{"formula": "amorphous InGaZnO4", "case": "O atom (bonded to 1 In and 2 Ga; 3.88 Å from the defect) at interstitial H (charge +1; as a hydroxyl; nearest metals Ga at 2.4 Å, Zn at 2.5 Å, Zn at 2.7 Å, Zn at 2.8 Å and Ga at 2.9 Å)", "xc": "LAK on r2SCAN geometries", "remark": "such values missed their lab check; a learned potential made the glass; includes a lasting rearrangement of the glass", "¹⁷O quadrupole coupling constant (C_Q) [MHz]": 5.19}
{"formula": "amorphous In-Ga-Zn oxide (In:Ga:Zn = 1:2:1)", "case": "O atom (bonded to 2 Ga and 1 Zn; 2.87 Å from the defect) at an O vacancy holding one H (charge +1; as H on metal; the missing O was bonded to 3 Ga; nearest metals Ga at 1.9 Å, Ga at 2.3 Å, Ga at 2.3 Å, Zn at 2.5 Å and Ga at 3.4 Å)", "xc": "r2SCAN", "remark": "such values missed their lab check; a learned potential made the glass", "¹⁷O quadrupole coupling constant (C_Q) [MHz]": 4.56, "electric field gradient asymmetry parameter": 0.49}
{"formula": "amorphous In-Ga-Zn oxide (In:Ga:Zn = 2:2:1)", "case": "O atom (bonded to 2 In and 1 Ga; 3.56 Å from the defect) at interstitial H (charge -1; as H on metal; nearest metals In at 1.7 Å, In at 3.1 Å, In at 3.2 Å, Ga at 3.4 Å and Ga at 3.5 Å)", "xc": "r2SCAN", "remark": "such values missed their lab check; a learned potential made the glass; usually not the lowest form at this charge; includes a lasting rearrangement of the glass", "¹⁷O quadrupole coupling constant (C_Q) [MHz]": 5.08, "electric field gradient asymmetry parameter": 0.31}
{"formula": "amorphous InGaZnO_x (In/Ga/Zn molar ratio 4/2/3)", "case": "O atom (bonded to 2 In and 2 Zn; 3.03 Å from the defect) at interstitial H (charge +1; as a hydroxyl; nearest metals Ga at 2.4 Å, In at 2.7 Å, Ga at 2.8 Å, In at 2.8 Å and In at 2.8 Å)", "xc": "LAK on r2SCAN geometries", "remark": "such values missed their lab check; a learned potential made the glass", "¹⁷O quadrupole coupling constant (C_Q) [MHz]": -2.56}
{"formula": "amorphous InGaZnO_x (In/Ga/Zn molar ratio 10/1/1)", "case": "O atom (bonded to 2 In and 1 Ga; 2.66 Å from the defect) at an O vacancy holding two H (charge 0; as two H on metals; the missing O was bonded to 2 In, 1 Ga and 1 Zn; nearest metals Ga at 2.2 Å, Zn at 2.2 Å, In at 2.2 Å, In at 2.3 Å and In at 3.6 Å)", "xc": "HSE06 on r2SCAN geometries", "remark": "such values missed their lab check; a learned potential made the glass", "¹⁷O quadrupole coupling constant (C_Q) [MHz]": 5.65}
{"formula": "amorphous InGaZnO_x (In/Ga/Zn molar ratio 1/4/1)", "case": "O atom (bonded to 3 Ga and 1 Zn at 1.88 to 2.03 Å), pristine structure from quench run 1", "xc": "LAK on r2SCAN geometries", "remark": "such values missed their lab check; a learned potential made the glass", "¹⁷O quadrupole coupling constant (C_Q) [MHz]": -2.51}
{"formula": "amorphous In-Ga-O with In:Ga = 3:1", "case": "O atom (bonded to 4 In at 2.12 to 2.25 Å), pristine structure from quench run 1", "xc": "LAK on r2SCAN geometries", "remark": "such values missed their lab check; a learned potential made the glass", "¹⁷O quadrupole coupling constant (C_Q) [MHz]": 1.43}
{"formula": "amorphous InGaZnO_x (In/Ga/Zn molar ratio 4/1/1)", "case": "O atom (bonded to 2 In and 1 Ga; 1.81 Å from the defect) at interstitial H (charge -1; as a hydroxyl; nearest metals Zn at 2.3 Å, Ga at 2.5 Å, In at 2.5 Å, Zn at 2.7 Å and Ga at 2.8 Å)", "xc": "HSE06 on r2SCAN geometries", "remark": "such values missed their lab check; a learned potential made the glass; it may ionize in a larger cell; metals trap two of the electrons, and in HSE06 such forms are almost never as stable as charge +1; the sign means little, as η is near 1", "¹⁷O quadrupole coupling constant (C_Q) [MHz]": 3.92}
{"formula": "amorphous InGaZnO_x (In/Ga/Zn molar ratio 3/1/2)", "case": "O atom (bonded to 4 In at 2.08 to 2.63 Å), pristine structure from quench run 6", "xc": "r2SCAN with semicore states", "remark": "such values missed their lab check; a learned potential made the glass", "¹⁷O quadrupole coupling constant (C_Q) [MHz]": -2.62}
{"formula": "amorphous In-Ga oxide (In:Ga = 1:1)", "case": "O atom (bonded to 1 In and 2 Ga; 3.66 Å from the defect) at interstitial H (charge +1; as a hydroxyl; nearest metals In at 2.6 Å, In at 2.7 Å, Ga at 2.8 Å, In at 2.8 Å and Ga at 2.9 Å)", "xc": "LAK on r2SCAN geometries", "remark": "such values missed their lab check; a learned potential made the glass", "¹⁷O quadrupole coupling constant (C_Q) [MHz]": 5.37}
{"formula": "amorphous InGaZnO_x (In/Ga/Zn molar ratio 2/3/1)", "case": "O atom (bonded to 1 In and 2 Ga; 2.57 Å from the defect) at an O vacancy (charge +2; the missing O was bonded to 1 In and 2 Ga; nearest metals In at 2.1 Å, Ga at 2.3 Å, Ga at 2.5 Å, Ga at 2.6 Å and Ga at 3.5 Å)", "xc": "r2SCAN", "remark": "such values missed their lab check; a learned potential made the glass", "¹⁷O quadrupole coupling constant (C_Q) [MHz]": 4.27, "electric field gradient asymmetry parameter": 0.80}
{"formula": "amorphous In-Zn-O with In:Zn = 1:3", "case": "O atom (bonded to 2 In and 2 Zn; 3.35 Å from the defect) at interstitial H (charge -1; as a hydroxyl; nearest metals Zn at 2.4 Å, In at 2.5 Å, Zn at 2.6 Å, In at 2.6 Å and Zn at 2.8 Å)", "xc": "HSE06 on r2SCAN geometries", "remark": "such values missed their lab check; a learned potential made the glass; metals trap two of the electrons, and in HSE06 such forms are almost never as stable as charge +1; includes a lasting rearrangement of the glass", "¹⁷O quadrupole coupling constant (C_Q) [MHz]": 1.88}
{"formula": "amorphous InGaZnO_x (In/Ga/Zn molar ratio 2/1/1)", "case": "O atom (bonded to 3 In at 2.05 to 2.18 Å), pristine structure from quench run 2", "xc": "r2SCAN", "remark": "such values missed their lab check; a learned potential made the glass", "¹⁷O quadrupole coupling constant (C_Q) [MHz]": 3.45, "electric field gradient asymmetry parameter": 0.55}
{"formula": "amorphous InGaZnO_x (In/Ga/Zn molar ratio 1/3/2)", "case": "O atom (bonded to 1 Ga and 2 Zn; 2.40 Å from the defect) at interstitial H (charge -1; as H on metal; nearest metals Zn at 1.8 Å, In at 1.8 Å, Ga at 2.6 Å, Zn at 2.9 Å and Zn at 3.0 Å)", "xc": "r2SCAN", "remark": "such values missed their lab check; a learned potential made the glass; usually not the lowest form at this charge", "¹⁷O quadrupole coupling constant (C_Q) [MHz]": 2.69, "electric field gradient asymmetry parameter": 0.22}